Simulation summary

Formula	System	Theory	Remark	Quadrupole coupling C_Q of ¹⁷O [MHz]
a-InGaZnO4 model prepared by cooling at 270 K/ps	O atom (bonded to 1 In and 3 Zn; 3.00 Å from the defect) at an O vacancy holding two H (charge 0; as two H on metals; the missing O was bonded to 1 In, 1 Ga and 2 Zn; nearest metals Ga at 1.8 Å, Zn at 2.0 Å, In at 2.2 Å, Zn at 2.3 Å and In at 3.6 Å)	LAK on r2SCAN geometries	such values missed their lab check; a learned potential made the glass	2.63